{"formula": "monoclinic ZnMgNa2Cs2O4", "sg": "C2, #5", "xc": "HSE06 hybrid DFT", "calculated band gap [eV]": 4.20}
{"formula": "tetragonal PtIrGe4", "sg": "P4/mmm, #123", "xc": "BLYP", "electronic density of states near the Fermi level (within about 0.2 eV) [states/eV per atom]": 0.258}
{"formula": "tetragonal Li2Cs2OIBr", "sg": "I4mm, #107", "xc": "r2SCAN meta-GGA", "volume [Å3/atom]": 29.2}
{"formula": "cubic AlW", "sg": "Fd-3m, #227", "xc": "r2SCAN meta-GGA", "electronic density of states near the Fermi level (within about 0.2 eV) [states/eV per atom]": 0.206, "Fermi-surface average of v_F [10⁵ m/s]": 4.895, "Hill shear modulus [GPa]": 64.23, "aggregate Young's modulus Y (VRH) [GPa]": 175.3, "elastic stiffness c11 [GPa]": 239.5, "elastic stiffness c12 [GPa]": 204.4}
{"formula": "orthorhombic Al3CuNi2", "sg": "Cmmm, #65", "case": "pressurized to 5 GPa", "xc": "DFT (PBEsol)", "remark": "without LO-TO splitting", "highest-frequency Γ mode without LO–TO splitting [1/cm]": 363}
{"formula": "TiNbSnC", "sg": "P-3m1", "xc": "DFT (PBEsol)", "elastic stiffness c33 [GPa]": 276.6, "elastic stiffness c44 [GPa]": 108.0, "Voigt-Reuss-Hill Poisson ratio ν_VRH": 0.251, "longitudinal sound velocity v_l (polycrystalline) [km s⁻¹]": 6.144, "polycrystalline transverse sound velocity [km s⁻¹]": 3.544, "elastic Debye temperature θ_D [K]": 474.4}
{"formula": "tetragonal InAlN2", "sg": "P-4m2, #115", "case": "+3% [100] uniaxial strain", "xc": "DFT (PBEsol)", "wavenumber of the lowest-lying optical phonon at the Brillouin zone centre (negative if imaginary) [1/cm]": 204.3}
{"formula": "TiIrCoAl", "sg": "F-43m", "xc": "TPSS", "net spin moment [μB/atom]": 0.25}